First-principles data

Mg4Se3S [Pmn21] / r2SCAN meta-GGA (remark: signs depend on the cell's orientation) / second-order NLO tensor element d32 1.19 pm/V / second-order NLO tensor element d31 1.18 pm/V / second-order NLO tensor element d33 -0.52 pm/V
ordered Mg₀.₅Cd₀.₅S [P3m1] / r2SCAN meta-GGA (remark: signs depend on the cell's orientation) / second-order NLO tensor element d33 -5.11 pm/V / second-order NLO tensor element d22 -3.85 pm/V / second-order NLO tensor element d31 2.13 pm/V
SrAlSiH [P3m1] / r2SCAN meta-GGA (remark: signs depend on the cell's orientation) / second-order NLO tensor element d33 245 pm/V / second-order NLO tensor element d31 45.1 pm/V / second-order NLO tensor element d22 14.3 pm/V
Al2GeS [I-42d] / r2SCAN meta-GGA (remark: signs depend on the cell's orientation) / second-order NLO tensor element d14 -34.1 pm/V
ZnBiO₃ [R3] / r2SCAN meta-GGA (remark: signs depend on the cell's orientation) / second-order NLO tensor element d31 -24.1 pm/V / second-order NLO tensor element d22 14.4 pm/V / second-order NLO tensor element d11 13.2 pm/V / second-order NLO tensor element d33 -8.66 pm/V
Al10Si2O19 [Pm] / r2SCAN meta-GGA (remark: signs depend on the cell's orientation) / second-order NLO tensor element d33 0.23 pm/V / second-order NLO tensor element d32 -0.11 pm/V / second-order NLO tensor element d13 -0.09 pm/V / second-order NLO tensor element d31 -0.08 pm/V / second-order NLO tensor element d11 -0.03 pm/V / second-order NLO tensor element d12 -0.01 pm/V
Ga₂MgGeN₄ [I-42m] / r2SCAN meta-GGA (remark: signs depend on the cell's orientation) / second-order NLO tensor element d14 -5.02 pm/V
Mo₂BiAgO₈ [I-4] / r2SCAN meta-GGA (remark: signs depend on the cell's orientation) / second-order NLO tensor element d31 -7.59 pm/V / second-order NLO tensor element d14 3.10 pm/V
Te₂SO₇ [Pmn2₁] / r2SCAN meta-GGA (remark: signs depend on the cell's orientation) / second-order NLO tensor element d33 9.05 pm/V / second-order NLO tensor element d32 4.70 pm/V / second-order NLO tensor element d31 -1.65 pm/V
MgGeS₃O₁₂ [R3c] / r2SCAN meta-GGA (remark: signs depend on the cell's orientation) / second-order NLO tensor element d33 0.72 pm/V / second-order NLO tensor element d22 0.47 pm/V / second-order NLO tensor element d31 0.15 pm/V
SrMgSF2 [P4mm] / r2SCAN meta-GGA (remark: signs depend on the cell's orientation) / second-order NLO tensor element d33 1.61 pm/V / second-order NLO tensor element d31 -0.82 pm/V
BeSeO₃·H₂O [P2₁2₁2₁] / r2SCAN meta-GGA (remark: signs depend on the cell's orientation) / second-order NLO tensor element d14 0.11 pm/V
SnSb₂Se₅ [P1] / r2SCAN meta-GGA (remark: signs depend on the cell's orientation) / second-order NLO tensor element d31 -9.28 pm/V / second-order NLO tensor element d22 4.35 pm/V / second-order NLO tensor element d14 -3.07 pm/V / second-order NLO tensor element d12 0.64 pm/V
SnIn₂Se₅ [P1] / r2SCAN meta-GGA (remark: signs depend on the cell's orientation) / second-order NLO tensor element d14 -21.2 pm/V / second-order NLO tensor element d32 -15.9 pm/V / second-order NLO tensor element d12 8.70 pm/V / second-order NLO tensor element d33 -5.69 pm/V
Ba2(TeO2)(TeO3) [Pm] / r2SCAN meta-GGA (remark: signs depend on the cell's orientation) / second-order NLO tensor element d11 -11.6 pm/V / second-order NLO tensor element d32 2.21 pm/V / second-order NLO tensor element d33 -1.26 pm/V / second-order NLO tensor element d31 -1.10 pm/V / second-order NLO tensor element d12 -0.47 pm/V / second-order NLO tensor element d13 -0.34 pm/V
Na₂Ca₂C₃O₉ [Amm2] / r2SCAN meta-GGA (remark: signs depend on the cell's orientation) / second-order NLO tensor element d33 -1.21 pm/V / second-order NLO tensor element d31 0.94 pm/V / second-order NLO tensor element d32 0.34 pm/V
BiAgY₄S₈ [R3m] / r2SCAN meta-GGA (remark: signs depend on the cell's orientation) / second-order NLO tensor element d22 9.15 pm/V / second-order NLO tensor element d31 -3.62 pm/V / second-order NLO tensor element d33 3.28 pm/V
CaZn(AsO4)(OH) [P212121] / r2SCAN meta-GGA (remark: signs depend on the cell's orientation) / second-order NLO tensor element d14 -0.35 pm/V
Cs3BiO3 [P213] / r2SCAN meta-GGA (remark: signs depend on the cell's orientation) / second-order NLO tensor element d14 -0.19 pm/V
calcium gallate [Pna2₁] / r2SCAN meta-GGA (remark: signs depend on the cell's orientation) / second-order NLO tensor element d33 0.44 pm/V / second-order NLO tensor element d32 -0.20 pm/V / second-order NLO tensor element d31 0.12 pm/V
Mg2AlVO6 [R3] / r2SCAN meta-GGA (remark: signs depend on the cell's orientation) / second-order NLO tensor element d33 17.9 pm/V / second-order NLO tensor element d22 -5.97 pm/V / second-order NLO tensor element d31 -5.46 pm/V / second-order NLO tensor element d11 -1.39 pm/V
RbBiS₄C₄N₄ [P2₁2₁2] / r2SCAN meta-GGA (remark: signs depend on the cell's orientation) / second-order NLO tensor element d14 5.39 pm/V
Mg₂BiYO₆ [R3] / r2SCAN meta-GGA (remark: signs depend on the cell's orientation) / second-order NLO tensor element d33 -8.91 pm/V / second-order NLO tensor element d22 7.92 pm/V / second-order NLO tensor element d11 3.71 pm/V / second-order NLO tensor element d31 3.49 pm/V
ordered Sn₀.₇₅Ge₀.₂₅Se [Pm] / r2SCAN meta-GGA (remark: signs depend on the cell's orientation) / second-order NLO tensor element d12 98.4 pm/V / second-order NLO tensor element d11 35.6 pm/V / second-order NLO tensor element d32 26.1 pm/V / second-order NLO tensor element d33 -15.9 pm/V / second-order NLO tensor element d13 15.2 pm/V / second-order NLO tensor element d31 10.3 pm/V
Al₃YSrO₇ [Cmm2] / r2SCAN meta-GGA (remark: signs depend on the cell's orientation) / second-order NLO tensor element d32 0.31 pm/V / second-order NLO tensor element d33 -0.28 pm/V / second-order NLO tensor element d31 -0.23 pm/V
wurtz-kesterite SnZnLi₂Se₄ / r2SCAN meta-GGA (remark: signs depend on the cell's orientation) / second-order NLO tensor element d11 -27.4 pm/V / second-order NLO tensor element d12 12.1 pm/V / second-order NLO tensor element d13 9.36 pm/V / second-order NLO tensor element d32 4.85 pm/V / second-order NLO tensor element d31 -3.47 pm/V / second-order NLO tensor element d33 -0.64 pm/V
AlInZn₃O₆ [R3m] / r2SCAN meta-GGA (remark: signs depend on the cell's orientation) / second-order NLO tensor element d33 -2.51 pm/V / second-order NLO tensor element d31 -0.15 pm/V / second-order NLO tensor element d22 -0.06 pm/V
matteuccite (NaHSO₄·H₂O) / r2SCAN meta-GGA (remark: signs depend on the cell's orientation) / second-order NLO tensor element d33 -0.37 pm/V / second-order NLO tensor element d12 0.36 pm/V / second-order NLO tensor element d11 -0.34 pm/V / second-order NLO tensor element d32 -0.15 pm/V / second-order NLO tensor element d31 -0.06 pm/V / second-order NLO tensor element d13 0.00 pm/V
C24H20BCs [I-42m] / r2SCAN meta-GGA (remark: signs depend on the cell's orientation) / second-order NLO tensor element d14 0.63 pm/V
ordered Zr₀.₅Ti₀.₅S₃ [Pm] / r2SCAN meta-GGA (remark: signs depend on the cell's orientation) / second-order NLO tensor element d32 19.7 pm/V / second-order NLO tensor element d33 -17.4 pm/V / second-order NLO tensor element d31 13.7 pm/V / second-order NLO tensor element d11 -3.29 pm/V / second-order NLO tensor element d12 -1.13 pm/V / second-order NLO tensor element d13 0.14 pm/V
Cu₂CaSiSe₄ [I-42m] / r2SCAN meta-GGA (remark: signs depend on the cell's orientation) / second-order NLO tensor element d14 -17.7 pm/V
GaBiTe [Pm] / r2SCAN meta-GGA (remark: signs depend on the cell's orientation) / second-order NLO tensor element d12 -47.0 pm/V / second-order NLO tensor element d11 38.1 pm/V / second-order NLO tensor element d32 26.9 pm/V / second-order NLO tensor element d31 17.4 pm/V / second-order NLO tensor element d33 14.0 pm/V / second-order NLO tensor element d13 -8.61 pm/V